Simulation summary

Cs2TiOF4 in Cmcm, #63 by r2SCAN meta-GGA (remark: without LO-TO splitting) => highest zone-center phonon frequency 938 cm-1
LiTa3O8 in P2_1/c, #14, at 300 K by r2SCAN meta-GGA => frequency below which heat is carried (50%) 46 cm-1, frequency below which heat is carried (90%) 123 cm-1